Calculated properties

1. Ag₂PbGeSe₄ in I222, no. 23: r²SCAN+rVV10 mean Bader charge on silver atoms 0.32 e, mean Bader charge on lead atoms 1.06 e, mean Bader charge on germanium atoms 1.02 e, mean Bader charge on selenium atoms -0.68 e
2. Fr4NaCl5 in R-3m: r²SCAN+rVV10 mean Bader charge on francium atoms 0.86 e, mean Bader charge on sodium atoms 0.90 e, mean Bader charge on chlorine atoms -0.87 e
3. TaNSe in R3̄m, no. 166: r²SCAN+rVV10 mean Bader charge on tantalum atoms 2.37 e, mean Bader charge on nitrogen atoms -1.60 e, mean Bader charge on selenium atoms -0.77 e
4. Ta₆V₃Ni₃C₂ in Imm2, no. 44: r²SCAN mean Bader charge on tantalum atoms 0.99 e, mean Bader charge on vanadium atoms 0.45 e, mean Bader charge on nickel atoms -1.03 e, mean Bader charge on carbon atoms -2.10 e
5. Pr₂SbO₅F in P2₁/c, no. 14: r²SCAN mean Bader charge on praseodymium atoms 2.29 e, mean Bader charge on antimony atoms 3.03 e, mean Bader charge on oxygen atoms -1.36 e, mean Bader charge on fluorine atoms -0.84 e
6. Na2GeTeS4 in I-4: r²SCAN mean Bader charge on sodium atoms 0.86 e, mean Bader charge on germanium atoms 1.40 e, mean Bader charge on tellurium atoms 0.58 e, mean Bader charge on sulfur atoms -0.92 e
7. YIrH₃ in Cmcm, no. 63: r²SCAN mean Bader charge on yttrium atoms 1.93 e, mean Bader charge on iridium atoms -0.77 e, mean Bader charge on hydrogen atoms -0.39 e
8. Ba₃GeO₅ in R3m, no. 160: r²SCAN mean Bader charge on barium atoms 1.56 e, mean Bader charge on germanium atoms 2.38 e, mean Bader charge on oxygen atoms -1.41 e
9. CaLaIrGe₂ in C2/m, no. 12: r²SCAN mean Bader charge on calcium atoms 1.37 e, mean Bader charge on lanthanum atoms 1.59 e, mean Bader charge on iridium atoms -1.41 e, mean Bader charge on germanium atoms -0.78 e
10. LiCaLaS₃ in Pnma, no. 62: r²SCAN mean Bader charge on lithium atoms 0.86 e, mean Bader charge on calcium atoms 1.56 e, mean Bader charge on lanthanum atoms 1.91 e, mean Bader charge on sulfur atoms -1.44 e
11. C₁₆H₁₂Cd₃N₂O₁₆ in P1̄, no. 2: r²SCAN+rVV10 mean Bader charge on nitrogen atoms -1.33 e, mean Bader charge on hydrogen atoms 0.48 e, mean Bader charge on cadmium atoms 1.44 e, mean Bader charge on carbon atoms 0.79 e, mean Bader charge on oxygen atoms -1.25 e
12. Rh2Ir in I4/mmm: r²SCAN mean Bader charge on rhodium atoms 0.04 e, mean Bader charge on iridium atoms -0.08 e
13. Cu₃O₄ in P2₁/c, no. 14: r²SCAN mean Bader charge on copper atoms 1.27 e, mean Bader charge on oxygen atoms -0.95 e
14. Y₃In₂Al in P4/mmm, no. 123: r²SCAN mean Bader charge on yttrium atoms 1.38 e, mean Bader charge on indium atoms -1.36 e, mean Bader charge on aluminum atoms -1.41 e
15. Y₆IrBi₂ in P6̄2m, no. 189: r²SCAN+rVV10 mean Bader charge on yttrium atoms 1.32 e, mean Bader charge on iridium atoms -3.65 e, mean Bader charge on bismuth atoms -2.13 e
16. Ca₅Pd₄Au in P4/mmm, no. 123: r²SCAN mean Bader charge on calcium atoms 1.34 e, mean Bader charge on palladium atoms -1.36 e, mean Bader charge on gold atoms -1.29 e
17. CaAgO2 in Cmmm: r²SCAN mean Bader charge on silver atoms 0.83 e, mean Bader charge on calcium atoms 1.56 e, mean Bader charge on oxygen atoms -1.20 e
18. Y₃InN₂ in P6₃/mmc, no. 194: r²SCAN mean Bader charge on yttrium atoms 1.75 e, mean Bader charge on indium atoms -1.23 e, mean Bader charge on nitrogen atoms -2.02 e
19. NpSnCl6 in R-3: r²SCAN+U mean Bader charge on neptunium atoms 2.36 e, mean Bader charge on tin atoms 1.42 e, mean Bader charge on chlorine atoms -0.63 e
20. CrPt₈ in I4/mmm, no. 139: r²SCAN mean Bader charge on chromium atoms 1.23 e, mean Bader charge on platinum atoms -0.15 e
21. tantalum oxyphosphate in Pnma, no. 62: r²SCAN mean Bader charge on tantalum atoms 3.16 e, mean Bader charge on phosphorus atoms 3.94 e, mean Bader charge on oxygen atoms -1.42 e
22. C₁₂I₄F₆ in P2₁2₁2, no. 18: r²SCAN+rVV10 mean Bader charge on carbon atoms 0.26 e, mean Bader charge on iodine atoms 0.25 e, mean Bader charge on fluorine atoms -0.69 e
23. AgFe₂F₈ in C2/m, no. 12: r²SCAN+U mean Bader charge on silver atoms 1.35 e, mean Bader charge on iron atoms 2.15 e, mean Bader charge on fluorine atoms -0.71 e
24. ordered TiI₁.₅Cl₀.₅ in Pmn2₁, no. 31: r²SCAN+U+rVV10 mean Bader charge on titanium atoms 1.41 e, mean Bader charge on iodine atoms -0.67 e, mean Bader charge on chlorine atoms -0.80 e
25. PdAu3Zn in P-1: r²SCAN mean Bader charge on palladium atoms -0.07 e, mean Bader charge on gold atoms -0.21 e, mean Bader charge on zinc atoms 0.69 e
26. ScZr₂Bi in Cmcm, no. 63: r²SCAN mean Bader charge on scandium atoms 1.39 e, mean Bader charge on zirconium atoms 0.24 e, mean Bader charge on bismuth atoms -1.87 e
27. ordered Zr₀.₁₂₅Ti₀.₈₇₅N in Fm3̄m, no. 225: r²SCAN mean Bader charge on zirconium atoms 2.06 e, mean Bader charge on titanium atoms 1.82 e, mean Bader charge on nitrogen atoms -1.85 e
28. Y2NiSi in P21/m: r²SCAN mean Bader charge on yttrium atoms 1.58 e, mean Bader charge on nickel atoms -1.48 e, mean Bader charge on silicon atoms -1.68 e
29. LaCoZr₂N₄ in Cmcm, no. 63: r²SCAN mean Bader charge on lanthanum atoms 1.80 e, mean Bader charge on cobalt atoms 0.71 e, mean Bader charge on zirconium atoms 2.22 e, mean Bader charge on nitrogen atoms -1.74 e
30. La₂In₃Ge₂ in C2/m, no. 12: r²SCAN mean Bader charge on lanthanum atoms 1.35 e, mean Bader charge on indium atoms -0.24 e, mean Bader charge on germanium atoms -0.99 e
31. Fe₂Ni₃Pt₂ in C2/m, no. 12: r²SCAN mean Bader charge on iron atoms 0.66 e, mean Bader charge on nickel atoms 0.13 e, mean Bader charge on platinum atoms -0.85 e
32. Cs₂KGaF₆ in Fm3̄m, no. 225: r²SCAN mean Bader charge on cesium atoms 0.92 e, mean Bader charge on potassium atoms 0.89 e, mean Bader charge on gallium atoms 2.18 e, mean Bader charge on fluorine atoms -0.82 e